Crystal  Space group  Theory  Result
C12H18N2S4  P2_1/c, monoclinic  r2SCAN+rVV10  dNN(C–H) 1.09 angstrom; dNN(C–N) 1.26 angstrom; dNN(C–S) 1.77 angstrom
Ba3CoC4  C2/m  DFT (r2SCAN)  C46 9.6 GPa